Simulation summary

compound	space group	case	functional	remark	result
amorphous indium gallium zinc oxide with an atomic ratio of In:Ga:Zn = 5:1:3	-	In atom (neighbours O at 2.09, 2.09, 2.10 and 2.14 Å; nearest metal In at 3.01 Å; 2.12 Å from the defect) at an O vacancy (charge +1; the missing O was bonded to 4 In; nearest metals In at 1.9 Å, In at 2.1 Å, In at 2.1 Å, In at 2.5 Å and Zn at 3.2 Å)	HSE06 on r2SCAN geometries	not checked against measurements; a learned potential made the glass; the structure isn't a minimum in HSE06; it may ionize in a larger cell; this method's Ga and In couplings were 30 to 70% too small in two measured radicals; the isotropic part lacks core polarization; this form is never the stable one in HSE06	¹¹⁵In isotropic hyperfine coupling constant 645 MHz; ¹¹⁵In hyperfine coupling tensor principal component (smallest in magnitude) 608 MHz; A_mid(¹¹⁵In) (hyperfine principal value of intermediate magnitude) 609 MHz; A_max(¹¹⁵In) (hyperfine principal value of largest magnitude) 716 MHz
Sc-doped wurtzite AlN with Sc on 8.33% of cation sites	-	(0001) film at -3% biaxial strain, one quasi-random Al44Sc4N48 cell, uniform polarization reversal through the layered hexagonal structure	HSE06 on r2SCAN+rVV10 geometries	not checked against measurements	barrier height for polarization switching 637.7 meV per formula unit
clean α-Al2O3(0001)	-	N atom (in C6H18N3Zr; bonded to 2 C and Zr) of reacted ZrCp(NMe2)3 (split into C6H18N3Zr (on Al and O) and C5H5 (on Al)), coverage 0.73 per nm²	HSE06 ΔSCF on r2SCAN+rVV10 geometries	not checked against measurements; other products may be lower	shift in N 1s binding energy from that of N bonded to 2 C and Zr in tris(dimethylamido)cyclopentadienylzirconium vapour 0.04 eV
one Sn atom on unsupported monolayer h-BN with one missing B atom	-	-	rev-vdW-DF2 on r2SCAN+rVV10 geometries	the same calculation in r2SCAN+rVV10 missed its lab check	−ΔE_ads at the most stable site, relative to the free atom 7.51 eV; energy change from an adatom on the pristine sheet to the most stable site -6.99 eV
monoclinic HfO2	-	C interstitial defect (C_i), net spin 1 μB at charge -3 and 0 μB at charge -4, in a metastable form at charge -4	HISS	one charge is never the lowest (negative U); the same atoms are lower as another defect	configuration-coordinate difference ΔQ between the q = -3 and q = -4 equilibrium geometries 7.89 amu^½ Å; ΔR_max between charge states -3 and -4 0.47 Å
tetragonal (P42/nmc) HfO2 doped with 6.25 at.% Ce (cation basis)	-	stress-free, one quasi-random Hf30Ce2O64 cell	hybrid DFT (HSE06)	the same calculation in r2SCAN+rVV10 missed its lab check; functionals disagree widely	mean static k value at fixed strain 79.0; lowest principal static κ at fixed strain 18.5; median principal value of the static relative permittivity tensor, constant strain 106.7; highest principal static relative permittivity at constant strain 111.6
gas-phase dissociation IrCp(CO)(CNMe)⁻ → Ir(CO)(CNMe) + Cp⁻	-	CNMe: methyl isocyanide	ωB97M-V//ωB97X-D3(BJ)	not checked against measurements; the ion is at best metastable; a dipole-bound anion wouldn't show in this basis	ΔE_diss(0 K) 1.80 eV
reaction Ni(acac)2* → Ni(CH3C(O)CC(CH3)O)(acac)* + H* on Al/Ni-terminated NiAl(110) precovered with 1.2 acac per nm²	-	1.64 nm² cell, acac: acetylacetonate	RPBE//rev-vdW-DF2	any barrier to entering the layer is left out	ETS − E(gas-phase reactant) 2.69 eV
layered hexagonal (held flat) Al0.75Sc0.25N with La on 8.33% of the cation sites	-	clamped to the wurtzite phase's (0001) plane at 0% biaxial strain, one quasi-random Al32Sc12La4N48 cell	r2SCAN+rVV10	-	effective CN of Al 3.4; average bond length of Al 1.852 Å; effective CN of La 4.2; average bond length of La 2.265 Å; effective CN of Sc 4.0; average bond length of Sc 2.039 Å
amorphous Si3N4 with 4.3 NH2 and 4.3 NH per nm², carrying the product of N-H* + Ru(EtCp)(dmpd) → N-Ru(EtCp)* + Hdmpd	-	reaction Ru(EtCp)* + H2 → RuH(EtCp)* + H* (with that H on an atom that held the fragment), 1.16 nm² cell	HSE06-D3(BJ)//r2SCAN+rVV10	not checked against measurements; a higher saddle may lie on the way; an unconfirmed saddle; its edge-sharing tetrahedra may be unusually reactive; one patch of a glass that a learned potential made; the precursor's own reaction is doubtful; the reference surface relaxed to a lower form; the slab has a lower form	ΔETS (vs. separated reactants) 0.51 eV
surface step CuCl* + H* → Cu* + HCl* on a Cu(111) surface	-	-	r2SCAN+rVV10//rev-vdW-DF2	this method puts whole depositions too far uphill	reaction energy relative to isolated adsorbed species, without coadsorbate interactions 1.54 eV
CTi	Fm-3m	Ag in solid solution, rich limits set by the pure elements or spontaneous vacancies, ignoring other compounds	PBEsol on r2SCAN geometries	not checked against measurements	Q_int (equilibrium, Ti-rich, from the most stable site) 7.20 eV; Q_int (equilibrium, C-rich, from the most stable site) 6.53 eV
amorphous indium gallium zinc oxide with an atomic ratio of In:Ga:Zn = 4:1:1	-	O atom (neighbours Zn at 1.93 Å (which has 4 O), In at 2.11 Å (5 O), In at 2.14 Å (5 O); H at 2.25 Å; 2.25 Å from the defect) at interstitial H (charge 0; as H on metal; nearest metals Zn at 1.7 Å, In at 2.5 Å, In at 2.7 Å, Zn at 2.9 Å and In at 3.1 Å)	DFT (r2SCAN)	a learned potential made the glass; the structure isn't a minimum in HSE06; this form is never the stable one in HSE06	s contribution to the local spin moment in the PAW sphere 0.007 electrons; p-electron spin moment of the atom within its PAW sphere 0.160 electrons
MoZn7	Fm-3m	-	optB88-vdW//rev-vdW-DF2	not checked against measurements	ΔHf(298 K), harmonic approximation -0.013 eV per atom
(101) surface of α-cristobalite SiO2 with 4.9 Q³ silanols/nm²	-	band of the O-H stretch of weakly hydrogen-bonded OH bonded to Si (one mode per cell) at the reacting site before the step O-HfCl3* + H2S → O-HfCl2(SH)* + HCl (earlier: HfCl4 binds at O-H and loses Cl as HCl), 1.6 nm² cell	DFT (PBEsol)	not checked against measurements	infrared intensity per cell for polarization perpendicular to the surface 140 km/mol
amorphous indium gallium zinc oxide with an atomic ratio of In:Ga:Zn = 2:1:1	-	In atom (bonded to 5 O; 3.75 Å from the defect) at an O vacancy (charge 0; the missing O was bonded to 1 Ga and 2 Zn; nearest metals Ga at 1.6 Å, Zn at 1.6 Å, Zn at 2.8 Å, Zn at 3.0 Å and Zn at 3.3 Å)	HSE06 on r2SCAN geometries	such values missed their lab check, which had only other elements; a learned potential made the glass	QCC C_Q for In-115 303 MHz
a-TiO2 slab with 4.1 surface OH per nm²	-	reaction O-H* + Mo(cht)(CO)3 → O-Mo(CO)3(cht·H)* (Mo(cht)(CO)3 = tricarbonyl(cycloheptatriene)molybdenum), 1.46 nm² cell	ωB97M-V//r2SCAN+rVV10	r2SCAN+rVV10 missed its lab check on barriers; one patch of a glass that a learned potential made	activation barrier from the adsorbed state 1.12 eV; ΔETS (vs. separated reactants) 0.02 eV
Hf0.5Zr0.5O2:Si (Pca2₁, Si on 6.25% of cation sites)	-	(001) film at -3% biaxial strain, one quasi-random Hf15Zr15Si2O64 cell, uniform polarization reversal with the polar and spacer layers swapping roles	r2SCAN+rVV10	this method missed its lab check; real films switch at far lower fields	forward-switching intrinsic Ec, from the steepest gradient of the energy–polarization path 19.1 MV/cm; homogeneous-switching coercive field from the path's steepest slope, backward 16.2 MV/cm
Mo(110) (clean surface)	-	N atom (bonded to 2 C and Hf, and to Mo of the surface; one of 3 alike) of intact adsorbed Hf(NMe2)4, coverage 0.89 per nm²	r2SCAN ΔSCF on r2SCAN+rVV10 geometries	not checked against measurements	N 1s core-electron binding energy shift (ΔCEBE) from N attached to 2 C and one Hf in an isolated Hf(NMe2)4 molecule after adding the work function of the surface without adsorbate 0.40 eV; N 1s core-electron binding-energy shift excluding final-state relaxation, relative to N coordinated by 2 C and Hf in gas-phase Hf(NMe₂)₄, once the work function of the surface without adsorbates is added 2.57 eV; final-state (screening) part of the N 1s shift (relative to N bonded to 2 C and Hf in gaseous Hf(NMe2)4, after adding the adsorbate-free surface's work function) -2.17 eV
bare TiN(100)	-	reaction [C6H5N]H* + Ru(EtCp)(dmpd) → [C6H5N]Ru(EtCp)* + Hdmpd (Ru(EtCp)(dmpd) = (2,4-dimethylpentadienyl)(ethylcyclopentadienyl)ruthenium) at a full inhibitor layer of aniline (bound by aniline → C6H6N* + ½ H2; 4.5 per nm²), 1.78 nm² cell	rev-vdW-DF2//r2SCAN+rVV10	not checked against measurements; from a constrained structure, not a true saddle; its electronic state is in doubt	activation barrier from the adsorbed state 7.33 eV
clean InN(10-10) surface	-	reaction Ga(CH3)3(g) → Ga(CH3)2* + CH3* (dissociative adsorption; Ga(CH3)2 goes to the N atom and CH3 to the In atom) at two bonded surface atoms (bare In and bare N), 1.61 nm² cell	r2SCAN+rVV10	-	transition-state interatomic distance of the Ga–N bond made in the reaction 2.02 Å; transition-state interatomic distance of the C–In bond made in the reaction 2.81 Å; TS bond length of the Ga–C bond that is cleaved 2.07 Å; lower bound on the imaginary mode frequency at the first-order saddle point 45 cm-1
the aqueous cleavage of the Si-H bond of SiH(SiH3)2-H (a cluster model of silicon) by F⁻	-	3 further explicit waters, etchant at 1 mol/L, associative path	ωB97M-V/SMD//B3LYP-D4	this method missed its lab check	electronic energy of the pre-reaction complex with respect to the separated reactants -21.3 kJ mol⁻¹; electronic energy of TS1 (Si–F bond formation) relative to the isolated reactants 2.2 kJ mol⁻¹; adduct-intermediate electronic energy measured from the reactants at infinite separation -8.1 kJ mol⁻¹; electronic energy of transition state 2, where the silicon–hydrogen bond breaks and hydrogen is transferred, relative to infinitely separated reactants 64.3 kJ mol⁻¹; electronic energy of the post-reaction complex with respect to the separated reactants -48.1 kJ mol⁻¹
Mn_3 cluster on graphene	-	lowest form found, unreacted with the surface	r2SCAN+rVV10	this method missed its lab check	per-atom dissociation energy of the supported cluster into isolated adatoms 0.75 eV; E_(N−1) + E1 − EN (adsorbed clusters and isolated adatom) 1.49 eV; mean adsorption energy per atom relative to free atoms (positive = exothermic) 1.16 eV
amorphous indium gallium zinc oxide with an atomic ratio of In:Ga:Zn = 1:1:4	-	O atom (bonded to 1 Ga and 2 Zn; 3.94 Å from the defect) at interstitial H (charge +1; as a hydroxyl; nearest metals Zn at 2.3 Å, Ga at 2.4 Å, Ga at 2.7 Å, Zn at 2.8 Å and Zn at 3.2 Å)	DFT (r2SCAN)	not checked against measurements; a learned potential made the glass; includes a lasting rearrangement of the glass; without the cell's charged background, about 0.2 eV higher per unit of positive charge; with the core hole its sign may differ	initial-state O 1s core-level binding energy shift relative to the O average in the defect-free film -0.31 eV; O 1s binding energy shift without final-state effects, relative to the same atom in the absence of the defect -0.01 eV
single W adatom at an A step (with a square microfacet) of Al(111)	-	-	RPBE	the adatom is metastable, as it's lower once it enters or rearranges the surface	ΔE(terrace → step foot) -1.699 eV
AlRu	Pm-3m	freestanding 0.78-nm-thick (111)-oriented thin film, 9 atomic layers, both faces Al-terminated, with 6.5 F atoms/nm² adsorbed in an ordered layer on the top face, 300 K, current along [10-1]	PBEsol on rescaled r2SCAN geometries	not checked against measurements	Sharvin conductance per unit width with EF shifted by -0.2 eV 7.07 G₀/nm; Sharvin conductance per unit width with EF shifted by -0.1 eV 6.01 G₀/nm; Sharvin conductance per unit width with EF shifted by +0.1 eV 5.75 G₀/nm; Sharvin conductance per unit width with EF shifted by +0.2 eV 5.80 G₀/nm
W-doped SnO2 (P42/mnm, 6.25% of Sn sites substituted, 1.7×10²¹ cm⁻³)	-	periodic array of neutral dopants, at the undoped r2SCAN lattice, no spin-orbit coupling	TASK on r2SCAN geometries	not checked against measurements; dopant states pin the Fermi level, so the carrier count is an estimate	mean energy of the second-lowest majority-spin W d level in the conduction band (above the valence band edge) 4.16 eV; bottom of the second-lowest majority-spin W d level in the conduction band (above the valence band edge) 4.13 eV; top of the second-lowest majority-spin W d level in the conduction band (above the valence band edge) 4.19 eV; filling of the second-lowest majority-spin W d level in the conduction band 0.0 %; share on W of the second-lowest majority-spin W d level in the conduction band 75 %
GaN	-	pair made of a H interstitial defect and Fe substituting for Ga (H_i–Fe_Ga), charge +1, spin 5/2, about C3v symmetry, nucleus: Fe with 4 N at 1.91 to 2.21 Å, 1 H at 2.04 Å and 3 Ga at 2.65 Å, part of the defect and with the most spin	DD-PBE0 on HSE06 geometries	transition-metal guests' couplings missed their lab check; the orbital term is left out, and may be large	⁵⁷Fe isotropic HFC constant -6.25 MHz; b(⁵⁷Fe) in A∥ = a + 2b -0.32 MHz
amorphous form of InGaZnO4	-	O atom (bonded to 1 In and 2 Ga; 3.39 Å from the defect) at interstitial H (charge -1; as H on metal; nearest metals In at 1.7 Å, Ga at 1.9 Å, Ga at 2.9 Å, In at 3.4 Å and In at 3.5 Å)	LAK on r2SCAN geometries	such values missed their lab check; a learned potential made the glass; usually not the lowest form at this charge	¹⁷O C_Q 5.24 MHz
Si3H8 adspecies on the Si termination of tetragonal WSi2(112)	-	-	r2SCAN+rVV10//rev-vdW-DF2	the same calculation in rev-vdW-DF2 missed its lab check	E_ads (negative if bound) -0.52 eV; formation energy (reference species: SiH4(g), H2(g)) -0.34 eV
the second intermediate in the aqueous cleavage of the Si-N bond of Si(NH2)F2-NHSiH3 (a cluster model of silicon nitride) by water (helped by H3PO4)	-	3 further explicit waters, etchant at 1 mol/L, associative path; at this point: adduct	B3LYP-D4/C-PCM	-	Si-N bond distance (bond to the leaving group) 1.796 Å
gaseous ZnCl(NiPr2)	-	name: chloro(diisopropylamido)zinc	PBE0-D3(BJ)//ωB97X-D3(BJ)	not checked against measurements	first vertical ionization energy 7.60 eV; adiabatic ionization energy 7.37 eV; adiabatic electron affinity (EA_a) 0.42 eV; anion vertical electron detachment energy (VEDE) 1.65 eV